At the DFT (PBEsol) level, AgNa3O2 in R-3m (remark: doubtful) shows a hole conductivity effective mass (directional harmonic mean) of 2.883 m_e.